SCAN+rVV10 gives PdAuAgSn2 (P3m1) a density of electronic states g(E) within roughly 0.2 eV on either side of the Fermi level of 0.293 states/eV per atom. rSCAN gives cesium sodium scandium chloride double perovskite (-1% isotropic strain within the (001) plane) (remark: doubtful: the result may have an error that comes from the set-up or the analysis) an electron effective mass m* of 2.78 m₀.